[rev-vdW-DF2] Bi_Se in free-standing monolayer 1T-PtSe2: most stable charge with Fermi level in mid gap = 0.00 e
[HSE06] In_Sn in free-standing monolayer 1T-SnSe2: most stable charge with Fermi level in mid gap = -1 e, highest stable charge = 1 e, lowest stable charge = -1 e
[r2SCAN+rVV10] Ti substitutional at the S site of freestanding single-layer 2H-MoS2: most stable charge with Fermi level in mid gap = 0.00 e
[rev-vdW-DF2] Se_P in free-standing monolayer phosphorene: most stable charge with Fermi level in mid gap = 0.00 e
[r2SCAN+rVV10] CO on Se's site in free-standing monolayer InSe: most stable charge with Fermi level in mid gap = 0.00 e
[rev-vdW-DF2] C-on-Se substitutional defect in suspended monolayer 2H-WSe2 subjected to 2% equibiaxial tension: most stable charge with Fermi level in mid gap = 0.00 e
[rev-vdW-DF2] Pt_S in free-standing monolayer 1T-PtS2: most stable charge with Fermi level in mid gap = 0.00 e
[r2SCAN+rVV10] C substitutional at the Te site of freestanding single-layer 2H-WTe2: most stable charge with Fermi level in mid gap = 0.00 e
[rev-vdW-DF2] Ta substitution at W paired with a neighbouring H adatom, free-standing 2D 2H-WS2: most stable charge with Fermi level in mid gap = 0.00 e
[rev-vdW-DF2] an adatom of W on the S face on free-standing monolayer WSSe (Janus 2H): most stable charge with Fermi level in mid gap = 0.00 e
[r2SCAN+rVV10] adsorbed oxygen atom on freestanding single-layer arsenene (β phase): most stable charge with Fermi level in mid gap = 0.00 e
[HSE06] Cu adatom defect in free-standing monolayer MoSe2 (2H phase): most stable charge with Fermi level in mid gap = 1 e, highest stable charge = 1 e, lowest stable charge = 0.00 e
[rev-vdW-DF2] S-site Se in free-standing GaS single layer: most stable charge with Fermi level in mid gap = 0.00 e
[rev-vdW-DF2] free-standing puckered SnS ML with N at one S site: most stable charge with Fermi level in mid gap = -1 e
[HSE06] W_Mo in free-standing monolayer Janus 2H-MoSSe: most stable charge with Fermi level in mid gap = 0.00 e, only stable charge = 0.00 e
[dielectric-dependent range-separated hybrid r2SCAN] H on S's site in free-standing monolayer 1T-SnS2: most stable charge with Fermi level in mid gap = 1 e, highest stable charge = 1 e, lowest stable charge = -1 e
[HSE06] Cr_Hf in free-standing monolayer 1T-HfSe2: most stable charge with Fermi level in mid gap = -1 e, highest stable charge = 0.00 e, lowest stable charge = -1 e
[dielectric-dependent range-separated hybrid r2SCAN] substitutional C on the S site in a freestanding pentagonal PdS2 monolayer: most stable charge with Fermi level in mid gap = 0.00 e, highest stable charge = 0.00 e, lowest stable charge = -1 e
[rev-vdW-DF2] C on Se's site in free-standing monolayer GaSe: most stable charge with Fermi level in mid gap = 0.00 e
[HSE06] B interstitial within a freestanding 2H-MoTe2 monolayer: most stable charge with Fermi level in mid gap = 0.00 e, highest stable charge = 1 e, lowest stable charge = -1 e
[dielectric-dependent range-separated hybrid r2SCAN] Ru_Hf in free-standing monolayer 1T-HfS2: most stable charge with Fermi level in mid gap = -1 e, highest stable charge = 1 e, lowest stable charge = -2 e
[rev-vdW-DF2] Te interstitial embedded within the layer of free-standing monolayer GaTe: most stable charge with Fermi level in mid gap = 0.00 e
[HSE06] Ta_Zr in free-standing monolayer 1T-ZrSe2 (remark: a charge is only barely stable): most stable charge with Fermi level in mid gap = 1 e, highest stable charge = 1 e, lowest stable charge = -1 e
[rev-vdW-DF2] substrate-free 1L h-BN with one adsorbed Se atom: most stable charge with Fermi level in mid gap = 0.00 e